Computed values

* CaNi₄In₂Sn intermetallic (space group No. 166): HSE06 K0 54 GPa
* Cr6IrRh (space group Pm-3), -2% biaxial strain in the (001) plane: r2SCAN cell volume per atom 11.9 A^3/atom
* TiFePt2 (space group I4/mmm): PET-OMat-S (machine-learned potential) (remark: without LO-TO splitting) ω_max(Γ) 236 cm⁻¹
* W₂Ru₃IrCo₂ intermetallic (space group No. 25): SevenNet-0 (machine-learned potential) arithmetic mean of the Voigt and Reuss shear moduli 55.09 GPa, E_VRH 154.8 GPa, ν (Hill average) 0.405, longitudinal wave velocity of the polycrystalline aggregate 4.838 km s⁻¹, speed of sound (shear waves, polycrystal) 1.932 km s⁻¹, ΘD (elastic) 271.7 K
* Hf₂ReMn₃ intermetallic (space group No. 166): PBEsol K0 217 GPa
* MgIrSn₂ intermetallic (space group No. 63), +1.5% uniaxial strain along [001]: PET-OMat-S (machine-learned potential) cell volume per atom 21.0 A^3/atom
* TiAl2 (space group I41/amd), +1.5% biaxial strain in the (001) plane: rMS-RPBEl calculated bandgap 0.00 eV
* Bi2WO6 (space group Aea2), -3% biaxial strain in the (001) plane: GAM me* 1.25 m_e